Computed values

When Ba$_2$SnTiO$_6$ [P4/mmm] (uniaxial strain ε = +0.5% along [100]) is calculated with DFT (PBEsol), the energy relative to the unstrained cell is 0.211 meV/atom and the uniaxial stress, positive in tension is 1.194 GPa.
When MnSe [R-3m] (ε$_{biax}$ = +2% in the (0001) plane) is calculated with vdW-DF (remark: doubtful: it includes the strain energy of another functional's geometry), the energy relative to the unstrained cell is -7.572 meV/atom.
When a sheet of W2SSe3 (+0.5% biaxial strain in its plane) is calculated with DFT (PBEsol), the energy relative to the unstrained cell is 0.705 meV/atom and the mean in-plane stress, positive in tension is 0.779 N/m.
When Ca$_2$TiPtO$_6$ [C2/m] (ε$_{biax}$ = -1% in the (010) plane) is calculated with MACE-MPA-0+D3(BJ) (machine-learned potential), the energy relative to the unstrained cell is 2.740 meV/atom and the mean in-plane stress, positive in tension is -3.953 GPa.
We ran r2SCAN meta-GGA on AlBN$_2$ [R3m] (ε$_{biax}$ = -1% in the (0001) plane) and found that its energy relative to the unstrained cell is 3.493 meV/atom and its mean in-plane stress, positive in tension is -6.382 GPa.
We ran MACE-MPA-0 (machine-learned potential) on TaNbW$_2$ [P2/m] (uniaxial strain ε = -3% along [010]) and found that its energy relative to the unstrained cell is 11.59 meV/atom and its uniaxial stress, positive in tension is -7.191 GPa.
When a sheet of GeSe (+1.5% biaxial strain in its plane) is calculated with DFT-LDA, the energy relative to the unstrained cell is 3.802 meV/atom and the mean in-plane stress, positive in tension is 1.043 N/m.
We ran r2SCAN meta-GGA on InPO$_4$ [Pnma] (+2.4% strain along [010], no Poisson relaxation) and found that its energy relative to the unstrained cell is 3.151 meV/atom and its uniaxial stress, positive in tension is 3.948 GPa.
We ran DFT (PBE) on ScGaO$_3$ [R3c] (ε$_{biax}$ = -2% in the (0001) plane) (remark: doubtful) and found that its energy relative to the unstrained cell is 10.88 meV/atom.
When HfTi$_3$O$_8$ [P2] (ε$_{biax}$ = +3% in the (001) plane) is calculated with r2SCAN meta-GGA (remark: doubtful), the energy relative to the unstrained cell is 19.43 meV/atom.
When Mg$_2$Cd$_2$SeTe$_3$ [Cm] (+1.6% strain along [001], no Poisson relaxation) is calculated with PET-OMAD-S+D3(BJ) (machine-learned potential), the energy relative to the unstrained cell is 1.392 meV/atom and the uniaxial stress, positive in tension is 0.898 GPa.
When ScZnAlO$_4$ [R3m] (-3% (0001) biaxial strain, out-of-plane dimension fixed) is calculated with PW91, the energy relative to the unstrained cell is 26.65 meV/atom and the mean in-plane stress, positive in tension is -13.73 GPa.
We ran DFT-LDA on an ultrathin sheet of Si$_3$H (in-plane strain: +1%, biaxial) and found that its energy relative to the unstrained cell is 1.876 meV/atom and its mean in-plane stress, positive in tension is 2.144 N/m.
When MnFeNi$_2$ [Pmmm] (ε$_{biax}$ = -0.75% in the (010) plane) is calculated with MACE-MPA-0 (machine-learned potential), the energy relative to the unstrained cell is 0.893 meV/atom and the mean in-plane stress, positive in tension is -1.684 GPa.
When NiAg [R-3m] (uniaxial strain ε = +1% along [0001]) is calculated with EAM (force field), the energy relative to the unstrained cell is 0.648 meV/atom and the uniaxial stress, positive in tension is 1.444 GPa.
When Ga$_3$AlN$_4$ [Pmc2$_1$] (uniaxial strain ε = -3% along [100]) is calculated with PET-OMAD-S (machine-learned potential), the energy relative to the unstrained cell is 9.233 meV/atom and the uniaxial stress, positive in tension is -8.857 GPa.
We ran PET-OMat-S (machine-learned potential) on Mo$_6$RuNi [Pm-3] (-4.5% strain along [001], no Poisson relaxation) and found that its energy relative to the unstrained cell is 47.11 meV/atom and its uniaxial stress, positive in tension is -24.65 GPa.
When HfSiO4 [Cmmm] (+3% shear strain between [010] and [100]) is calculated with SevenNet-l3i5 (machine-learned potential), the energy relative to the unstrained cell is 1.981 meV/atom and the shear stress is 2.049 GPa.
We ran PET-MAD-S 1.6 (machine-learned potential) on SiGe$_3$ [P-4m2] (-3% (001) biaxial strain, out-of-plane dimension fixed) and found that its energy relative to the unstrained cell is 21.70 meV/atom and its mean in-plane stress, positive in tension is -5.687 GPa.
We ran MACE-MPA-0 (machine-learned potential) on BaSrTi$_2$O$_6$ [P4/mmm] (strained +4.5% in shear between [110] and [001]) and found that its energy relative to the unstrained cell is 9.151 meV/atom and its shear stress is 5.141 GPa.
We ran DFT (PBE) on NaBiS$_2$ [R-3m] (ε$_{biax}$ = -1% in the (0001) plane) and found that its energy relative to the unstrained cell is 1.569 meV/atom and its mean in-plane stress, positive in tension is -0.955 GPa.
When Li$_2$InPb [Fm-3m] (ε$_{biax}$ = +1% in the (001) plane) is calculated with DFT (PBE), the energy relative to the unstrained cell is 0.576 meV/atom and the mean in-plane stress, positive in tension is 0.327 GPa.
We ran CHGNet 0.3.0+D3(BJ) (machine-learned potential) on Cu$_3$AgBr$_4$ [P-43m] (+2% (001) biaxial strain, out-of-plane dimension fixed) and found that its energy relative to the unstrained cell is 5.351 meV/atom and its mean in-plane stress, positive in tension is 1.737 GPa.
When 3C-SiC [F-43m] (+2.25% biaxial strain in the (110) plane, other dimensions held) is calculated with PET-OMAD-S (machine-learned potential), the energy relative to the unstrained cell is 17.34 meV/atom and the mean in-plane stress, positive in tension is 11.44 GPa.
When Li$_3$Fe$_3$PdO$_8$ [R-3m] (ε$_{biax}$ = +1.6% in the (0001) plane) is calculated with MACE-MPA-0 (machine-learned potential), the energy relative to the unstrained cell is 5.086 meV/atom and the mean in-plane stress, positive in tension is 4.804 GPa.
When RbAlO$_2$ [Fd-3m] (ε$_{biax}$ = +2.4% in the (001) plane) is calculated with RPBE, the energy relative to the unstrained cell is 5.190 meV/atom and the mean in-plane stress, positive in tension is 2.018 GPa.
We ran PET-OMat-S (machine-learned potential) on Pb$_6$S$_3$SeTe$_2$ [P2/m] (ε$_{biax}$ = +1.5% in the (001) plane) and found that its energy relative to the unstrained cell is 2.419 meV/atom and its mean in-plane stress, positive in tension is 0.841 GPa.
When Ge$_7$Si [P3m1] (ε$_{biax}$ = +1% in the (0001) plane) is calculated with MACE-MPA-0 (machine-learned potential), the energy relative to the unstrained cell is 2.399 meV/atom and the mean in-plane stress, positive in tension is 1.633 GPa.
When LaCuOSe [P4/nmm] (uniaxial strain ε = -2% along [100]) is calculated with MACE-MPA-0+D3(BJ) (machine-learned potential), the energy relative to the unstrained cell is 2.700 meV/atom and the uniaxial stress, positive in tension is -2.493 GPa.
We ran SevenNet-l3i5 (machine-learned potential) on Sr2HfRuO6 [#87] (+1.6% uniaxial strain along [100]) and found that its energy relative to the unstrained cell is 1.722 meV/atom and its uniaxial stress, positive in tension is 2.630 GPa.
When In$_2$O$_3$ [C2/m] (ε$_{biax}$ = -1% in the (100) plane) is calculated with DFT (PBEsol), the energy relative to the unstrained cell is 2.253 meV/atom and the mean in-plane stress, positive in tension is -2.547 GPa.
We ran SevenNet-l3i5+D3(BJ) (machine-learned potential) on InGa$_3$Te$_4$ [P3m1] (uniaxial strain ε = +1% along [1-100]) and found that its energy relative to the unstrained cell is 0.419 meV/atom and its uniaxial stress, positive in tension is 0.433 GPa.